Formula; Symmetry; Theory; net magnetization [μB/atom]
Zr2Zn3Al; R-3m; r²SCAN+rVV10; 0.00